First-principles data

[r²SCAN+rVV10] a-SiO2 (4.1 OH/nm²), HfCl4 adsorbed on a full inhibitor layer of phenylphosphonic acid (bound by PhPO3H2 + OH* → PC6H6O3* + H2O; 3.4 per nm²), slab cell with a surface area of 1.45 nm² (remark: one patch of a glass that a learned potential made; the slab has a lower form): shortest distance from the molecule's Cl to an inhibitor's H = 2.01 Å, shortest distance from the molecule's Hf to an inhibitor's O = 2.11 Å, net Bader charge of the adsorbed molecule = -0.09 e
[r²SCAN+rVV10] pristine (100) surface of TiN, MoCl5 adsorbed on a full inhibitor layer of phenol (bound by phenol → C6H5O* + ½ H2; 5.6 per nm²), less one molecule per cell,, slab cell with a surface area of 1.78 nm² (remark: its electronic state is in doubt; the adsorbed precursor has a lower state, perhaps behind a barrier; the adsorbed precursor is ionized, so this holds only at about one per cell): shortest distance from the molecule's Cl to an inhibitor's H = 2.64 Å, height of the precursor's Mo above the undisturbed layer's top heavy atom = 3.5 Å, net Bader charge of the adsorbed molecule = -0.65 e